DFT results

Within DFT-HSE06, tetragonal barium tritelluride [P-421m] is found to have a phonon thermal conductivity along a at 300 K from the BTE with HSE06 force constants of 0.59 W/(m K), a lattice thermal conductivity along the b axis at 300 K from the Boltzmann transport equation with HSE06 of 0.59 W/(m K), a κL,c (300 K, BTE, HSE06) of 0.66 W/(m K), a mean free path above which phonons carry half of the heat at 300 K (Boltzmann transport, HSE06) of 7.3 nm, a directionally averaged lattice thermal conductivity κL of the isotopically pure crystal at 300 K from the HSE06 phonon BTE of 0.62 W/(m K) and a proportion of heat-carrying phonon scattering due to 4-phonon interactions at 300 K (Peierls-Boltzmann equation, HSE06 hybrid functional) of 9.9 %. Within DFT-HSE06, Mg3TeO6 [R-3] is found to have a phonon thermal conductivity along a at 300 K from the BTE with HSE06 force constants of 7.44 W/(m K), a lattice thermal conductivity along the b axis at 300 K from the Boltzmann transport equation with HSE06 of 7.44 W/(m K), a κL,c (300 K, BTE, HSE06) of 7.48 W/(m K), a mean free path above which phonons carry half of the heat at 300 K (Boltzmann transport, HSE06) of 37.0 nm, a directionally averaged lattice thermal conductivity κL of the isotopically pure crystal at 300 K from the HSE06 phonon BTE of 7.54 W/(m K) and a proportion of heat-carrying phonon scattering due to 4-phonon interactions at 300 K (Peierls-Boltzmann equation, HSE06 hybrid functional) of 7.0 %. rhombohedral GaAlSb2 [R3m] was studied in DFT-HSE06, where its phonon thermal conductivity along a at 300 K from the BTE with HSE06 force constants equals 44.12 W/(m K), its lattice thermal conductivity along the b axis at 300 K from the Boltzmann transport equation with HSE06 equals 44.12 W/(m K), its κL,c (300 K, BTE, HSE06) equals 41.80 W/(m K), its mean free path above which phonons carry half of the heat at 300 K (Boltzmann transport, HSE06) equals 1006.5 nm, its directionally averaged lattice thermal conductivity κL of the isotopically pure crystal at 300 K from the HSE06 phonon BTE equals 44.32 W/(m K) and its proportion of heat-carrying phonon scattering due to 4-phonon interactions at 300 K (Peierls-Boltzmann equation, HSE06 hybrid functional) equals 17.0 %. rhombohedral KPt2S3 [R-3m] was studied in DFT-HSE06, where its phonon thermal conductivity along a at 300 K from the BTE with HSE06 force constants equals 4.24 W/(m K), its lattice thermal conductivity along the b axis at 300 K from the Boltzmann transport equation with HSE06 equals 4.24 W/(m K), its κL,c (300 K, BTE, HSE06) equals 0.51 W/(m K), its mean free path above which phonons carry half of the heat at 300 K (Boltzmann transport, HSE06) equals 28.3 nm, its directionally averaged lattice thermal conductivity κL of the isotopically pure crystal at 300 K from the HSE06 phonon BTE equals 3.04 W/(m K) and its proportion of heat-carrying phonon scattering due to 4-phonon interactions at 300 K (Peierls-Boltzmann equation, HSE06 hybrid functional) equals 13.7 %. Within DFT-HSE06, tetragonal Sc2MoO6 [P42/mnm] is found to have a phonon thermal conductivity along a at 300 K from the BTE with HSE06 force constants of 4.83 W/(m K), a lattice thermal conductivity along the b axis at 300 K from the Boltzmann transport equation with HSE06 of 4.83 W/(m K), a κL,c (300 K, BTE, HSE06) of 5.21 W/(m K), a mean free path above which phonons carry half of the heat at 300 K (Boltzmann transport, HSE06) of 7.2 nm, a directionally averaged lattice thermal conductivity κL of the isotopically pure crystal at 300 K from the HSE06 phonon BTE of 4.98 W/(m K) and a proportion of heat-carrying phonon scattering due to 4-phonon interactions at 300 K (Peierls-Boltzmann equation, HSE06 hybrid functional) of 13.3 %. kesterite Ag2ZnSnTe4 was studied in DFT-HSE06, where its phonon thermal conductivity along a at 300 K from the BTE with HSE06 force constants equals 1.94 W/(m K), its lattice thermal conductivity along the b axis at 300 K from the Boltzmann transport equation with HSE06 equals 1.94 W/(m K), its κL,c (300 K, BTE, HSE06) equals 1.78 W/(m K), its mean free path above which phonons carry half of the heat at 300 K (Boltzmann transport, HSE06) equals 118.6 nm, its directionally averaged lattice thermal conductivity κL of the isotopically pure crystal at 300 K from the HSE06 phonon BTE equals 1.89 W/(m K) and its proportion of heat-carrying phonon scattering due to 4-phonon interactions at 300 K (Peierls-Boltzmann equation, HSE06 hybrid functional) equals 23.4 %. Within DFT-HSE06, CdZn3O4 [P3m1] is found to have a phonon thermal conductivity along a at 300 K from the BTE with HSE06 force constants of 19.50 W/(m K), a lattice thermal conductivity along the b axis at 300 K from the Boltzmann transport equation with HSE06 of 19.50 W/(m K), a κL,c (300 K, BTE, HSE06) of 10.92 W/(m K), a mean free path above which phonons carry half of the heat at 300 K (Boltzmann transport, HSE06) of 59.3 nm, a directionally averaged lattice thermal conductivity κL of the isotopically pure crystal at 300 K from the HSE06 phonon BTE of 17.66 W/(m K) and a proportion of heat-carrying phonon scattering due to 4-phonon interactions at 300 K (Peierls-Boltzmann equation, HSE06 hybrid functional) of 11.2 %. Within DFT-HSE06, monoclinic GeV3O9 [Cc] (remark: without scattering by spins) is found to have a phonon thermal conductivity along a at 300 K from the BTE with HSE06 force constants of 2.20 W/(m K), a lattice thermal conductivity along the b axis at 300 K from the Boltzmann transport equation with HSE06 of 1.84 W/(m K), a κL,c (300 K, BTE, HSE06) of 1.97 W/(m K), a directionally averaged lattice thermal conductivity κL of the isotopically pure crystal at 300 K from the HSE06 phonon BTE of 2.06 W/(m K) and a phonon thermal conductivity in the direction of highest conductivity at 300 K from HSE06 Boltzmann transport calculations of 2.37 W/(m K).